r2SCAN+U predicts that cubic MgNi3O4 [Pm-3m, cubic] (element: O) has an E_f(V_O) at the surface of 4.78 eV.
r2SCAN+U predicts that monoclinic Mn13Al4Sb2Si2O28 [C2/m, monoclinic] has an E_f(V_O) at the surface of 5.74 eV.
r2SCAN+U predicts that Fe19Si12O48 [P-1] has an E_f(V_O) at the surface of 4.31 eV.
r2SCAN+U gives monoclinic CaCo3O(PO4)3 [P21/m, monoclinic] (element: O, face: (0 0 1)) an E_f(V_O) at the surface of 0.42 eV.
r2SCAN+U gives monoclinic HfVO4 [C2/m, monoclinic] an E_f(V_O) at the surface of 3.52 eV.
r2SCAN+U predicts that triclinic NiV2O6 has an E_f(V_O) at the surface of 1.99 eV.
r2SCAN+U predicts that triclinic TiV2O4 [P-1, triclinic] (element: O) has an E_f(V_O) at the surface of 5.64 eV.
r2SCAN+U gives monoclinic SrV4O8 [C2/m, monoclinic] an E_f(V_O) at the surface of 4.46 eV.
r2SCAN+U predicts that tetragonal ZnNiGeO4 [P4122, tetragonal] (element: O) has an E_f(V_O) at the surface of 2.72 eV.
r2SCAN+U predicts that orthorhombic Y2W3O12 [Pbcn] (element: O) has an E_f(V_O) at the surface of 4.29 eV.
r2SCAN+U predicts that tetragonal perovskite PbVO3 has an E_f(V_O) at the surface of 4.23 eV.
r²SCAN predicts that triclinic ZrTi2O6 [P1, triclinic] has an E_f(V_O) at the surface of 3.97 eV.
r²SCAN gives Ti2V4O9 [P-3c1] an E_f(V_O) at the surface of 5.59 eV.
r²SCAN gives K2UO4 [I4/mmm] an E_f(V_O) at the surface of 4.29 eV.
r2SCAN+U predicts that fresnoite-type Rb2V3O8 has an E_f(V_O) at the surface of 3.85 eV.
r2SCAN+U gives monoclinic La5V2O12 [C2, monoclinic] an E_f(V_O) at the surface of 3.61 eV.
r2SCAN+U with 0 eV on W predicts that wolframite-type NiWO4 (element: O, u: W 0) has an E_f(V_O) at the surface of 5.15 eV.
r²SCAN gives scheelite-type SrMoO4 [I41/a, tetragonal] an E_f(V_O) at the surface of 5.11 eV.
r2SCAN+U gives SnV3O9 [Cc] an E_f(V_O) at the surface of 2.77 eV.
r2SCAN+U with 3 eV on V gives triclinic CuV2O6 [P-1, triclinic] (element: O, u: V 3) an E_f(V_O) at the surface of 2.52 eV.
r2SCAN+U predicts that berdesinskiite (TiV2O5) (element: O, face: (1 0 -1)) has an E_f(V_O) at the surface of 4.33 eV.
r2SCAN+U predicts that LuVO3 perovskite has an E_f(V_O) at the surface of 5.09 eV.
r2SCAN+U predicts that monoclinic VSbO5 [C2/c, monoclinic] has an E_f(V_O) at the surface of 3.06 eV.
r2SCAN+U predicts that wolframite-type MgWO4 [P2/c] (element: O) has an E_f(V_O) at the surface of 5.39 eV.
r²SCAN predicts that orthorhombic Mg3V2O8 [Cmce, orthorhombic] has an E_f(V_O) at the surface of 3.90 eV.
r²SCAN gives monoclinic Zr6Nb2O17 [C2, monoclinic] an E_f(V_O) at the surface of 4.03 eV.
r2SCAN+U gives monoclinic PbTi2O6 [C2/m, monoclinic] (element: O) an E_f(V_O) at the surface of 0.36 eV.
r2SCAN+U predicts that MnAl2O4 spinel [Fd-3m] has an E_f(V_O) at the surface of 6.38 eV.
r²SCAN gives zircon-type YAsO4 [I41/amd, tetragonal] an E_f(V_O) at the surface of 2.15 eV.
r²SCAN predicts that Y2Si2O7 [P21/m] has an E_f(V_O) at the surface of 5.72 eV.
r²SCAN predicts that BaCrO4 [Pnma] has an E_f(V_O) at the surface of 3.49 eV.
r2SCAN+U predicts that MgV3O6 [P1] has an E_f(V_O) at the surface of 3.84 eV.